Simulation summary

Q: What does a mean-field microkinetic model on RPBE//rev-vdW-DF2 (worse than guessing on published processes) give for thermal ALD of rhodium on Rh(211) with Rh(CH2CHCH2)3 as the precursor, followed by O2 and then H2 (doses: 10 Pa for 2 s then 100 Pa for 10 s then 100 Pa for 10 s, with 5 s purges) (remark: this model missed its lab check; every site acts as a step edge in the model; the precursor already loosens a ligand as it lands; the model has no sink for the precursor's carbon, so any that stays limits growth; saturation is unsure, as dense layers rebuild the surface; no growth of Rh; that may be false, as this functional puts deposition too far uphill)?
A: The net growth per cycle of rhodium at a deposition temperature of 100 °C is 0.024 atoms/nm².